Computed values

RPBE//rev-vdW-DF2 run on reaction Ti(CH3)Cp2* → Ti(CH3)(Cp)* + (Cp)* on Si-terminated TiSi(210) (axes b < c < a) (remark: this method puts whole depositions too far uphill) finished: reaction energy relative to isolated adsorbed species, without coadsorbate interactions = -0.78 eV
rev-vdW-DF2 run on reaction ZrBr4* + AlI2* → AlBrI2* + ZrBr3* on Al-terminated D023-ZrAl3(110) (remark: this method puts whole depositions too far uphill) finished: reaction energy relative to isolated adsorbed species, without coadsorbate interactions = 0.45 eV